According to GGA-PBEsol, Zr3TaW8 [P3m1] has a bulk modulus of 236 GPa.